formula  space group  system  functional  remark  result
tetragonal Ti₂Pd₂InSb  I4̄2d  evaluated at temperature T = 600 K  DFT (r2SCAN)  -  50% quantile of the κL-weighted phonon frequency distribution for a 100 nm grain size 63 1/cm; 90% quantile of the κL-weighted phonon frequency distribution for a 100 nm grain size 116 1/cm
spinel CdRh₂O₄  -  evaluated at temperature T = 300 K  DFT (r2SCAN)  -  frequency ω at which the normalized cumulative κL reaches 50% 62 1/cm; frequency ω at which the normalized cumulative κL reaches 90% 233 1/cm
cubic GeV₄Se₄S₄  F4̄3m  -  DFT (r2SCAN)  -  square root of the per-axis mean-square displacement (MSD) of Ge at 298 K 0.079 Å; square root of the per-axis mean-square displacement (MSD) of V at 298 K 0.085 Å; square root of the per-axis mean-square displacement (MSD) of Se at 298 K 0.083 Å; square root of the per-axis mean-square displacement (MSD) of S at 298 K 0.089 Å
orthorhombic MoCoB  Pnma  -  DFT (r2SCAN)  -  relative increase in electrical resistivity with temperature at 300 K 0.43 % per K; resistivity ρ at T = 77 K 3.2 μΩ·cm; electrical resistivity ρ at 300 K of a 8 nm wire oriented along the most favourable of the three axes 56 μΩ·cm; 300 K current-weighted mean free path of conduction electrons 9.5 nm; Drude relaxation time at 300 K 33 fs; electronic part of the thermal conductivity at 300 K derived from the electrical resistivity via the W–F law 18 W/(m·K)
vacancy-ordered double perovskite cesium hexaiodoplatinate(IV)  -  n-type conduction  HSE06+SOC  -  peak thermoelectric power factor per relaxation time at 300 K 7.3 ×10¹⁰ W/(m K² s); peak thermoelectric power factor per relaxation time at 600 K 19 ×10¹⁰ W/(m K² s); peak thermoelectric power factor per relaxation time at 900 K 30 ×10¹⁰ W/(m K² s)
rhombohedral Hg₅Te₄Se  R3m  -  r2SCAN+SOC  The undoped crystal's own electrons and holes change the coefficient by 10 μV/K or more up to 10¹⁹ per cm³ at 300 K, up to 10²⁰ at 600 K and up to 10²⁰ at 900 K, and the second set's often at heavier doping and lower temperature too. Those values, of which some even have their sign reversed, hang on the overlap, and on giving electrons and holes the same relaxation time. r2SCAN can close a real gap. HSE06 gives these bands a gap of 0.01 eV  Seebeck coefficient along a at zero doping and T = 300 K 15 μV K⁻¹; Seebeck coefficient along a at zero doping and T = 600 K -19 μV K⁻¹; Seebeck coefficient along a at zero doping and T = 900 K -22 μV K⁻¹
triclinic C₁₂H₁₂CdN₁₂  P1̄  hole transport  HSE06+SOC  The holes are so heavy that they may hop rather than move in bands, which the calculation assumes  peak thermoelectric power factor per relaxation time at 300 K 2.5 ×10¹⁰ W/(m K² s); peak thermoelectric power factor per relaxation time at 600 K 4.6 ×10¹⁰ W/(m K² s); peak thermoelectric power factor per relaxation time at 900 K 5.3 ×10¹⁰ W/(m K² s)
15R-carborundum  -  -  DFT (r2SCAN)  -  powder d_eff 6.04 pm/V; d_max for E(2ω) ∥ E(ω) 9.82 pm/V; Miller's rule coefficient Δ 0.034 pm/V
monoclinic ZnIn₂TeS₃  P2/m  evaluated at temperature T = 300 K  r2SCAN+rVV10  -  median heat-carrier speed in the least thermally conductive direction 1.3 km/s; median phonon lifetime (heat-carrying modes, minimum-κ direction) 84 ps
Zr2Ni2GaSb  I-42d  -  r2SCAN+SOC  The undoped crystal's own electrons and holes change the coefficient by 10 μV/K or more up to 10¹⁸ per cm³ at 600 K and up to 10²⁰ at 900 K, and the second set's often at heavier doping and lower temperature too. Those values, of which some even have their sign reversed, hang on the gap, and on giving electrons and holes the same relaxation time. HSE06 gives these bands a gap of 0.71 eV  S_undoped(600 K) with DOS scattering -576 μV K⁻¹; S_undoped(900 K) with DOS scattering -421 μV K⁻¹
hexagonal La₃AgSiS₇  P6₃  evaluated at temperature T = 300 K  DFT (r2SCAN)  -  100 × F_cubic/F_harmonic at classical thermal displacements 17; percentage of the inverse lifetime of heat-carrying phonons due to four-phonon collisions 7; percentage contribution of tunneling to thermal conductivity 9
hexagonal BaSb  P6̄2m  evaluated at temperature T = 300 K  r2SCAN+rVV10  -  50% quantile of the κL-weighted phonon frequency distribution for a 100 nm grain size 42 1/cm; 90% quantile of the κL-weighted phonon frequency distribution for a 100 nm grain size 86 1/cm